We ran DFT-HSE06 on the (021) facet of As1 Au1 O4 [C2/c, monoclinic] (O termination above half a layer of Au and As, from the bulk band edges) and found that its ionisation energy is 9.09 eV.
We ran r2SCAN+rVV10 on the (210) surface of MgCd3S4 [P-43m] (ending in Cd (out of MgCd) over half a plane of S, half a plane of Cd and 2 S, from the bulk band edges) and found that its ionisation energy is 6.13 eV.
We ran r2SCAN+rVV10 on the (100) facet of ordered AlSb0.5As0.5 [P-4m2, tetragonal] (AlAs termination above AlSb, from the bulk band edges) and found that its ionisation energy is 5.09 eV.
When the (100) surface of Ca4Ru2O9 [P21/c] (ending in half a plane of Ca over O and CaO, from the bulk band edges) is calculated with DFT-HSE06, the ionisation energy is 3.87 eV.
We ran DFT-r2SCAN on the (310) surface of CaPd3Ti4O12 [Im-3] (ending in 2 Pd (out of Pd2Ti2) over 3 O, from the bulk band edges) and found that its ionisation energy is 5.46 eV.
We ran r2SCAN+rVV10 on the (100) facet of Rb1 Sb2 [C2/m, monoclinic] (Rb termination above Sb, from the bulk band edges) and found that its ionisation energy is 2.66 eV.
When the (010) facet of o-MgB12C2 (half a layer of Mg termination above BC, from the bulk band edges) is calculated with DFT-HSE06, the ionisation energy is 5.62 eV.
When the (10-1) facet of As1 Bi3 Se3 [P21/m, monoclinic] (half a layer of Bi termination above Se, half a layer of As, half a layer of Bi and Bi, from the bulk band edges) is calculated with DFT-HSE06, the ionisation energy is 4.39 eV.
We ran DFT-HSE06 on the (110) facet of cubic K2Sn2O3 (half a layer of O termination above O and K2Sn2, from the bulk band edges) and found that its ionisation energy is 3.88 eV.
We ran r2SCAN+rVV10 on the (001) facet of As2 O1 S1 Sr5 [P4/mmm, tetragonal] (SrS termination above Sr, from the bulk band edges) and found that its ionisation energy is 3.77 eV.
When the (110) facet of ordered CdTe0.5Se0.25S0.25 [I-42m, tetragonal] (Cd2Te2 termination above Cd2SeS, from the bulk band edges) is calculated with r2SCAN+rVV10, the ionisation energy is 5.80 eV.
When the (211) surface of Zn4P6N12Se [I-43m] (ending in half a plane of N over N, from the bulk band edges) is calculated with DFT-HSE06, the ionisation energy is 7.59 eV.